| compound | space group | case | method | remark | result |
|---|---|---|---|---|---|
| hexagonal lanthanum oxide | - | V<sub>La</sub>–Hf<sub>La</sub>, charge -2, on the O site with 4 La at 2.37 to 2.45 Å | DFT (r2SCAN) | - | Bader charge of La (one atom 3.1 Å from the defect's centre) 2.08 e; Bader charge of O (mean over 2 atoms 3.5 Å from the defect's centre) -1.40 e; Bader charge of La (one atom 3.6 Å from the defect's centre) 2.07 e; Bader charge of O (one atom 3.8 Å from the defect's centre) -1.41 e; Bader charge of O (one atom 3.9 Å from the defect's centre) -1.34 e; Bader charge of O (one atom 4.0 Å from the defect's centre) -1.43 e |
| fluorinated bixbyite-type In<sub>2</sub>O<sub>3</sub>(111) with 3.4 F atoms/nm² in bridge sites | - | surface In atom (bonded to 5 O, and to O of the adsorbate; 1.6 Å below the adsorbate-free surface's top heavy atom) beside reacted acetylacetone (enol) (split into C5H7O2 (on In) and H (on O)), coverage 0.56 per nm² | r²SCAN on r²SCAN+rVV10 geometries | other products may be lower | Bader charge of In (ground state) 1.94 e; Bader charge of In (with the core hole, counting its charge) 2.36 e |
| zinc blende Al0.67Sc0.33N with Ca on 4.17% of the cation sites and Ti on 4.17% of the cation sites | - | stress-free, one quasi-random Al28Sc16Ti2Ca2N48 cell | DFT (r2SCAN) | not checked against measurements | lattice constant a 4.581 Å |
| reaction Zr(CH3O)(MeCp)(CH3)* → Zr(MeCp)(CH3)* + CH3O* on Al-terminated D023-ZrAl3(110) | - | - | rev-vdW-DF2 | this method missed its lab check | activation barrier from the adsorbed reactant 0.74 eV |
| tetragonal strontium titanate | I4/mcm, No. 140 | Ru<sub>Ti</sub> center, charge +2, spin 1, about C1 symmetry, nucleus: O with 1 Ru at 1.88 Å, 1 Ti at 2.12 Å and 2 Sr at 2.70 to 2.73 Å, 1.88 Å from the atom with the most spin | r²SCAN on HSE06 geometries | some of the distortion may be the host's own; in a test radical the isotropic part was over 25% off the all-electron value | isotropic ¹⁷O hyperfine coupling a -5.66 MHz; axial ¹⁷O hyperfine coupling b (A∥ = a + 2b) -8.82 MHz |
| HfZrO4 | Pc | Al on Zr's site next to W on Hf's site, polar orthorhombic phase, Hf and Zr in alternate (001) planes, charge +1, atom: W with 7 O at 1.85 to 2.24 Å, part of the defect | DFT (r2SCAN) | - | Bader charge of W (ground state) 3.05 e |
| reaction Hf(NH3)(Cp)* → Hf(Cp)* + NH3* on Hf/N-terminated HfN(100) | - | - | r²SCAN+rVV10//rev-vdW-DF2 | this method puts whole depositions too far uphill | reaction energy (each species adsorbed separately) -0.40 eV |
| ZnS(110) (B3 structure) with a partially dissociated H<sub>2</sub>S layer (1:1 with surface Zn, one-third present as SH + H) | - | band of the bend of SH bonded to three Zn (the higher in wavenumber of 2 such; one mode per cell) at the reacting site after the step S-H* + HfCl4 → S-HfCl3* + HCl, 1.2 nm² cell | DFT (PBEsol) | the product may have lower forms | harmonic wavenumber 670 cm-1 |
| adsorbed CH<sub>3</sub>CH<sub>2</sub>OH → adsorbed CH<sub>2</sub>CH<sub>2</sub>OH + adsorbed H on Ru(0001) bearing 3.1 Me-amd ligands per nm² | - | 1.59 nm² cell, Me-amd: N,N'-dimethylacetamidinate | harmonic transition-state theory on RPBE//rev-vdW-DF2 | the reactant is unbound in this method, so this means little | log10 of the forward rate constant in s⁻¹ (200 °C) -6.2; log10 of the forward rate constant in s⁻¹ (300 °C) -3.1; log10 of the forward rate constant in s⁻¹ (400 °C) -0.9 |
| bare rutile SnO2(110) | - | ordered monolayer of the carboxylic acid C8H8O2 (R-COOH → RCOO* + H*, R = benzyl, H* on a surface anion), 2.33 molecules per nm², 1 per cell | optB88-vdW on rev-vdW-DF2 geometries | not checked against measurements; sensitive to the slab's thickness | reaction energy per molecule (from the uncoated surface and the gas, negative if favourable) -3.23 eV |
| aluminum antimonide | F-43m, No. 216 | Mg<sub>i</sub> center, charge +2 | DFT (r2SCAN) | - | on-site force constant of Mg (in any direction) 3.7 eV/Å² |
| gas-phase reaction TiH<sub>3</sub>I + H<sub>2</sub> → TiH<sub>4</sub> + HI | - | - | CCSD(T)//ωB97X-D3(BJ) | the same calculation in ωB97M-V missed its lab check on transition metals' reaction enthalpies | reaction enthalpy at 298 K 196.7 kJ/mol |
| short-circuited TiN(111)/Hf<sub>0.5</sub>Zr<sub>0.5</sub>O<sub>2</sub>(001)/TiN(111) capacitor with a polar Pca2_1 film and Ti-terminated electrodes | - | 8 cation planes thick, ordered alloy, rock-salt TiN strained to fit the film, abrupt single-domain model, polarization counted from cubic fluorite, with 1/2 O removed for each outermost cation at its top interface, polarized toward the top interface | RPBE on r²SCAN+rVV10 geometries | not checked against measurements; the film became distorted at an interface; the reference film became distorted at an interface | shift of the top interface's electron barrier from the stoichiometric interface's 0.04 eV |
| gas-phase [Co(tmeda)Cl<sub>2</sub>] + Cl ⟶ [Co(CH<sub>3</sub>N(CH<sub>2</sub>)CH<sub>2</sub>CH<sub>2</sub>N(CH<sub>3</sub>)CH<sub>3</sub>)Cl<sub>2</sub>] + HCl | - | tmeda: tetramethylethylenediamine | PW6B95-D3(BJ)//ωB97X-D3(BJ) | the same calculation in ωB97M-V missed its lab check on transition metals' reaction enthalpies; spin-contaminated | reaction enthalpy at 298 K -79.8 kJ/mol |
| hafnium oxide | Pca2<sub>1</sub>, No. 29 | Fe<sub>i</sub> center | DFT (r2SCAN) | - | Bader charge of the Fe atom (defect charge -2) -0.08 e |
| trimethylsilylated α-cristobalite SiO<sub>2</sub>(101) (2.4 OSiMe3/nm², 2.4 OH/nm²) | - | O atom (in a molecule with no bond to the surface; bonded to H and O; donating an H bond to O; one of 2 alike) of intact adsorbed H2O2, coverage 0.61 per nm² | r²SCAN on r²SCAN+rVV10 geometries | one of several forms of this termination; at best metastable, as a reacted form is lower; less sure, as electrons probably drifted into a level that the hole pulls down | Bader charge of O (with the core hole, counting its charge) -0.37 e; adsorbate's gain of Bader electrons with the core hole (which overstates the charge transfer) 0.24 |
| the aqueous cleavage of the Sn-O bond of Sn(OH)2F-OSn(OH)3 (a cluster model of SnO2) by acid hydrolysis with H3O⁺ | - | 3 further explicit waters, etchant at 1 mol/L, hydrolysis | r²SCAN-D4/SMD//B3LYP-D4 | this method missed its lab check; the metal has fewer neighbors than in many solids, so may react far more easily than its film; the metal may hold too few waters; ωB97M-V's barriers on metals are below measured ones; forms with a further bridge, which can be much lower, were left out | Gibbs energy barrier at 25 °C (largest rise from the reactants or any minimum reached first) 50.2 kJ/mol; log10 of the Eyring rate per bond in s⁻¹ (25 °C, 1 mol/L of etchant) 4.0 |
| amorphous In-Ga oxide (In:Ga = 1:5) | - | Ga atom (bonded to 5 O at 1.87 to 2.12 Å), defect-free, quenched sample 7 | DFT (r2SCAN) | such values missed their lab check; a learned potential made the glass | quadrupole coupling C_Q of ⁷¹Ga 23.1 MHz; field-gradient asymmetry η 0.53 |
| Sb-doped In<sub>2</sub>O<sub>3</sub> (Ia-3, 4.8×10²⁰ cm⁻³, 1.56% of In sites substituted) | - | periodic array of neutral dopants, site beside 6 O, at the undoped r2SCAN lattice, no spin-orbit coupling | DFT (r2SCAN) | not checked against measurements | number of free electrons per dopant 2 |
| iridium | Fm-3m, No. 225 | step running along the [001] direction on the (110) facet, unreconstructed, one layer high, from the vicinal (650) surface with terraces 14.9 Å wide | r²SCAN+rVV10 on rescaled PBEsol geometries | this method missed its lab check; not converged with the slab's thickness or the k-mesh | step formation energy per period 304 meV; step formation energy per length 79.0 meV/Å |
| indium gallium oxide (amorphous, 2 In per 1 Ga) | - | O atom (bonded to 1 In and 2 Ga; 2.79 Å from the defect) at interstitial H (charge -1; as H on metal; nearest metals In at 1.8 Å, In at 2.0 Å, Ga at 2.4 Å, Ga at 3.3 Å and Ga at 3.6 Å) | HSE06 on r²SCAN geometries | such values missed their lab check; a learned potential made the glass; usually not the lowest form at this charge; the sign means little, as η is near 1 | quadrupole coupling C_Q of ¹⁷O -3.74 MHz |
| CH<sub>2</sub>C(ads) → CH<sub>2</sub>(ads) + C(ads) on the mixed Al/Cu-terminated θ-CuAl<sub>2</sub>(101) surface | - | - | optB88-vdW//rev-vdW-DF2 | not checked against measurements; the surface itself rearranges | reaction energy (each species adsorbed separately) 0.44 eV |
| reaction Rh(C2H4)(Cp)* → Rh(Cp)* + C2H4* on Rh(100) | - | - | harmonic transition-state theory on rev-vdW-DF2 | this method missed its lab check on barriers; the barrier may be far too high, as the path may not begin at the reactant's lowest pose | log10 of the backward rate constant in s⁻¹ (300 °C, per site at unit coverages) 9.1 |
| amorphous 1:3:6 indium-gallium-zinc oxide | - | Ga atom (bonded to 5 O; 3.49 Å from the defect) at an O vacancy (charge +2; the missing O was bonded to 4 Zn; nearest metals Zn at 2.1 Å, Zn at 2.6 Å, Zn at 2.8 Å, Zn at 2.9 Å and Ga at 3.5 Å) | HSE06 on r²SCAN geometries | such values missed their lab check; a learned potential made the glass | quadrupole coupling C_Q of ⁷¹Ga -6.8 MHz |
| short-circuited Mo(110)/Hf<sub>0.5</sub>Zr<sub>0.5</sub>O<sub>2</sub>(001)/Mo(110) capacitor with a polar Pca2_1 film | - | 8 cation planes thick, ordered alloy, bcc Mo strained to fit the film, abrupt single-domain model, polarization counted from cubic fluorite, with V in place of all the outermost cations and 1/2 O added for each outermost cation at its top interface, polarized away from the top interface | HSE06 band edges on the r²SCAN+rVV10 line-up | this method missed its lab check; sensitive to spin | electron barrier (interface that the polarization points away from) 2.62 eV; electron barrier (interface that the polarization points toward) 1.89 eV; hole barrier (interface that the polarization points away from) 3.17 eV; hole barrier (interface that the polarization points toward) 3.90 eV |
| oxygen vacancy (V_O) close to the interface of ZnO(11-20) with amorphous Al<sub>2</sub>O<sub>3</sub> | - | 5.6 Å into the ZnO from interface 2, at a site bonded to 4 Zn | hybrid DFT (HSE06) | one site in one model; a metastable level; this method missed its lab check; includes rebonding | vertical level above valence band of ZnO (charge +1 to 0) 2.55 eV; relaxation energy after the vertical transition (charge +1 to 0) 1.17 eV; vertical level above valence band of ZnO (charge 0 to +1) 0.21 eV; relaxation energy after the vertical transition (charge 0 to +1) 1.17 eV; mass-weighted displacement ΔQ between the charge states (+1/0) 5.8 amu^½ Å |
| amorphous 3:2:1 indium-gallium-zinc oxide | - | Zn atom (bonded to 5 O at 2.02 to 2.21 Å), defect-free, quenched sample 5 | DFT (r2SCAN) | such values missed their lab check; a learned potential made the glass | quadrupole coupling C_Q of ⁶⁷Zn 20.2 MHz; field-gradient asymmetry η 0.45 |
| amorphous 10:1:1 indium-gallium-zinc oxide | - | Ga atom (with a share of the trapped electrons; neighbours O at 1.86, 1.88 and 1.96 Å; nearest metal In at 2.78 Å; 1.81 Å from the defect) at an O vacancy (charge 0; the missing O was bonded to 2 In and 1 Ga; nearest metals In at 1.7 Å, Ga at 1.8 Å, In at 2.6 Å, Zn at 3.7 Å and Ga at 3.8 Å) | LAK on r²SCAN geometries | such values missed their lab check; a learned potential made the glass | quadrupole coupling C_Q of ⁷¹Ga 17.0 MHz; field-gradient asymmetry η 0.47 |
| gas-phase silylation Ru(Me-amd)2(CO)2 + SiH2Cl2 → Ru(Me-amd)(SiHCl2)(CO)2 + HMe-amd | - | HMe-amd: N,N'-dimethylacetamidine, Me-amd: N,N'-dimethylacetamidinate | ωB97X-D3(BJ) | - | Ru-N distance (reacting bond in the first reactant) 2.09 Å; Ru-N Mayer bond order (reacting bond in the first reactant) 1.02; Hirshfeld charge on the Ru in the first reactant 0.42 e; H-Si distance (reacting bond in the second reactant) 1.47 Å; H-Si Mayer bond order (reacting bond in the second reactant) 0.94 |
| reaction Ni(Me-amd)2(g) → Ni(s) + 2 C2H4(g) + 4 HCN(g) + 3 H2(g) | - | Me-amd: N,N'-dimethylacetamidinate | r²SCAN+rVV10//rev-vdW-DF2 | this method missed its lab check, putting depositions too far uphill | electronic reaction energy 7.88 eV; reaction free energy with each gas at 1 bar (200 °C) 1.30 eV; reaction free energy with each gas at 1 bar (300 °C) 0.16 eV; reaction free energy with each gas at 1 bar (400 °C) -0.99 eV |
| initially bare cubic TaN(100), after adsorbing 10.4 F per nm² | - | removal of one surface atom as NF3(g), 0.77 nm² cell | RPBE//r²SCAN+rVV10 | not checked against measurements; an upper bound; r2SCAN+rVV10's magnetism here may be an artefact; the starting surface has a lower form | removal energy (at the easiest site found, with any ligands taken from the surface) 11.95 eV |
| c-boron nitride | - | Ni<sub>B</sub> center, charge 0, spin 3/2, about Td symmetry, nucleus: Ni with 4 N at 1.79 Å, part of the defect and with the most spin | hybrid DFT (HSE06) | not checked against measurements | quadrupole coupling eQVzz/h of ⁶¹Ni 0.00 MHz |